r2SCAN run on SrTh(PO4)2 in C2 finished: size of the Th NMR quadrupolar coupling C_Q = 3511 MHz, max. NQR freq. (Th) = 1052 MHz, EFG V_zz (P) = -2.88 ×10²¹ V/m², P quadrupolar asymmetry parameter η_Q = 0.89
r2SCAN run on Ti4Fe3Pt in P4/mmm finished: reflectance (λ = 450 nm) = 45 %, reflectance (λ = 550 nm) = 50 %, reflectance (λ = 633 nm) = 53 %, reflectance (λ = 650 nm) = 54 %
r2SCAN run on Sc3In2 in R-3m finished: Sc 3d orbital occupancy per atom = 1.8, E_F-referenced center of mass of the occupied Sc 3d partial DOS = -1.31 eV, In 5s orbital occupancy per atom = 1.2, E_F-referenced center of mass of the occupied In 5s partial DOS = -5.87 eV, In 5p orbital occupancy per atom = 2.6, E_F-referenced center of mass of the occupied In 5p partial DOS = -2.26 eV
r2SCAN run on Ta5Ru6In in P2/m finished: theoretical E_g = 0.0 eV
r2SCAN+rVV10 run on Rb2MgBr4 in I4/mmm finished: closest Mg–Br contact distance = 2.63 Å, closest Rb–Br contact distance = 3.37 Å
HSE06 run on Tl2MnSiSe4 in I-42m finished: theoretical E_g = 1.1 eV
r2SCAN+U run on CaVF6 in P-1 finished: opposite-spin valence band edge below the VBM = 2.72 eV, energy of the other spin channel's band edge above the conduction band minimum = 0.73 eV
r2SCAN run on La2Rh5InB2 in P4/mbm (remark: metallic, and in good metals electrons carry most of the heat) finished: bulk modulus divided by modulus of rigidity = 2.89, longitudinal wave speed c_L = 4.79 km s⁻¹, transverse elastic wave velocity v_t = 2.33 km s⁻¹, Debye sound velocity v_D = 2.62 km s⁻¹, T_D = 310 K, κ_ph,min = 0.83 W m⁻¹ K⁻¹
r2SCAN shifted to the HSE06 gap run on RbPbCuF6 in Imma finished: theoretical offset of the absorption onset above the band gap = 0.55 eV, absorption threshold for vertical transitions at α = 10 μm⁻¹ = 3.51 eV, direct absorption coefficient at 589 nm = 1.1 per μm, ideal solar conversion efficiency of a 0.5 micron thick PV cell without phonon-assisted absorption = 20.1 %
r2SCAN+rVV10 run on PdBiSb in P4/nmm finished: average Bader charge of Pd = -0.51 e, average Bader charge of Bi = 0.28 e, average Bader charge of Sb = 0.23 e
r2SCAN run on Ti3NiPt2 in Cmmm finished: magnetic moment = 0.0 Bohr magnetons per atom
r2SCAN run on Zr5Sb in C2/m finished: average Bader volume per Zr atom = 21.1 Å³, average Bader volume per Sb atom = 30.8 Å³